With r2SCAN, we obtain for the (11-1) surface of monoclinic Sr2YNbO6 [P21/c, No. 14] a surface formation energy of 1.16 J/m2. With r2SCAN, we obtain for the (01-12) surface of trigonal Ti6Ge2C [P-3m1, No. 164] a surface formation energy of 1.78 J/m2. Calculations on the (10-11) surface of GaTi3N2 [P63/mmc] with r2SCAN yield a surface formation energy of 1.89 J/m2. Calculations on the (0001) surface of hexagonal MnNi3Ge2 [P63/mmc, No. 194] with r2SCAN yield a surface formation energy of 1.29 J/m2. With r2SCAN, we obtain for the (100) surface of FeCo6Ga3 [P21/m] a surface formation energy of 1.95 J/m2. Calculations on the (311) surface of cubic Zr6Cu16Al7 [Fm-3m, No. 225] with r2SCAN yield a surface formation energy of 2.12 J/m2. Calculations on the (103) surface of tetragonal Mo4FeB3 [I4/mcm, No. 140] with r2SCAN yield a surface formation energy of 3.35 J/m2. Calculations on the (111) surface of orthorhombic CaEuAgSi3 [Fmmm, No. 69] with r2SCAN yield a surface formation energy of 0.90 J/m2. Calculations on the (103) surface of tetragonal RaCu2O2 [I41/amd, No. 141] with r2SCAN (remark: may be polar) yield a surface formation energy of 0.74 J/m2. Calculations on the (111) surface of orthorhombic CdGa2O4 [Pnma, No. 62] with r2SCAN yield a surface formation energy of 1.49 J/m2. With r2SCAN+rVV10, we obtain for the (100) surface of monoclinic SrGeS3 [P21/c, No. 14] a surface formation energy of 0.42 J/m2. With r2SCAN+rVV10, we obtain for the (113) surface of tetragonal La2ZnBi4 [P-4m2, No. 115] a surface formation energy of 0.85 J/m2. With r2SCAN, we obtain for the (10-17) surface of rhombohedral Mg3MoO6 [R3, No. 146] a surface formation energy of 1.12 J/m2. Calculations on the (010) surface of orthorhombic La3Ga8 [Immm, No. 71] with r2SCAN yield a surface formation energy of 1.14 J/m2. With r2SCAN, we obtain for the (10-17) surface of rhombohedral Ba3Lu4O9 [R32, No. 155] a surface formation energy of 1.09 J/m2. With r2SCAN, we obtain for the (10-12) surface of Y5Ge3 [P63/mcm] a surface formation energy of 1.16 J/m2. With r2SCAN, we obtain for the (011) surface of orthorhombic Hf3AlC [Cmcm, No. 63] a surface formation energy of 2.10 J/m2. Calculations on the (001) surface of tetragonal HfMoN [P4/nmm, No. 129] with r2SCAN yield a surface formation energy of 1.57 J/m2. Calculations on the (10-10) surface of hexagonal Ti4GeN3 [P63/mmc, No. 194] with r2SCAN yield a surface formation energy of 1.76 J/m2. Calculations on the (114) surface of ZrGa [I41/amd] with r2SCAN yield a surface formation energy of 1.88 J/m2. Calculations on the (102) surface of MgHgSe2 [I-42d] with r2SCAN yield a surface formation energy of 0.35 J/m2. Calculations on the (211) surface of tetragonal Ti8W7 [P42/mnm, No. 136] with r2SCAN yield a surface formation energy of 2.61 J/m2. With r2SCAN, we obtain for the (010) surface of orthorhombic BaMg5Sn2 [Immm, No. 71] a surface formation energy of 0.57 J/m2. Calculations on the (310) surface of cubic BaTaO3 [Pm-3m, No. 221] with r2SCAN yield a surface formation energy of 1.25 J/m2.